- Na2CdGeS4 in I-42m, tetragonal: PBEsol average electronic part of the relative permittivity 5.655, polarization-averaged long-wavelength refractive index 2.378, birefringence (n_e − n_o) 0.312
- 3R-tungsten disulfide in R3m, rhombohedral, +1.5% shear deformation between [1-100] and [11-20]: r2SCAN+D3(BJ) calculated E_g 1.1 eV [experimental value: unstrained WS2 (3R, R3m): optical gap = 2.07 eV]